DFT results

Task: estimate the DFT-HSE06 result for NaCaPaO$_{4}$ (space group Imma, no. 74).
Answer: theoretical least direct gap 5.40 eV, theoretical band gap with spin-orbit coupling 5.10 eV and theoretical least direct gap with spin-orbit coupling 5.20 eV

Task: estimate the DFT-HSE06 result for CsRbAgBi (space group P2$_{1}$/m, no. 11).
Answer: theoretical least direct gap 1.44 eV, theoretical band gap with spin-orbit coupling 1.12 eV and theoretical least direct gap with spin-orbit coupling 1.33 eV

Task: estimate the DFT-r2SCAN result for Ag$_{3}$AmF$_{7}$ (space group Cm, no. 8).
Answer: theoretical least direct gap 0.32 eV and theoretical band gap with spin-orbit coupling 0.34 eV

Q: What does DFT-HSE06 give for Tb(IO$_{3}$)$_{3}$ (space group P2$_{1}$/c, no. 14) (remark: 4f levels left out)?
A: The theoretical least direct gap is 5.06 eV, the theoretical band gap with spin-orbit coupling is 4.96 eV and the theoretical least direct gap with spin-orbit coupling is 4.97 eV.